Simulation summary

Task: estimate the HSE06 result for an yttrium–chlorine defect pair (YAl–ClO) in alpha-Al2O3 (R-3c, #167) (charge 0, spin 1/2, about C1 symmetry, nucleus: O with 3 Al at 1.80 to 1.91 Å and 1 Y at 2.16 Å, 2.16 Å from the atom with the most spin) (remark: this charge is never the stable one).
Answer: smallest-magnitude principal value of the ¹⁷O hyperfine tensor 3.24 MHz, ¹⁷O principal hyperfine coupling constant (middle by magnitude) 3.78 MHz, ¹⁷O principal hyperfine coupling constant (largest in magnitude) -9.82 MHz and core-polarization contribution to the ¹⁷O isotropic hyperfine coupling constant 2.49 MHz